Calculations on Zn₄Ba₈N₄SbAs₂P (Cm, #8) with DFT (PBEsol) yield an energy of mixing from Ba4Zn2N2AsP and Ba4Zn2N2SbAs in the Pm structure of 0.006 meV/atom.